compound; symmetry; case; method; result
Sr2CaRuO6; Fm-3m; -; PBE; "largest local moment 0.89 Bohr magnetons; Js 0.00 T; abs(P(EF)) 0.0 %; magnetic energy difference ΔE = E_other − EFM (lowest-energy other order) -3.5 meV per magnetic atom"
Sr2ReO5; C2/m; -; r2SCAN; formation energy -2.61 eV/atom
LiLuS2; I4_1/amd; -; r²SCAN+rVV10; formation energy -2.10 eV/atom
Sc7Ni2Te2; Imm2; NM calculation; r2SCAN; formation energy -0.69 eV/atom
Al3BO6; Pmn2_1; -; r2SCAN; magnetic moment 0.00 μB per atom
CuMg2AlSe4; I-42m; -; HSE06; magnetic moment 0.00 μB per atom
MgFe2Br6; Pnnm; -; r²SCAN+U+rVV10; mean atomic volume 25.1 Å³ per atom
RbBa2InS4; Ama2; -; r2SCAN; mean atomic volume 28.8 Å³ per atom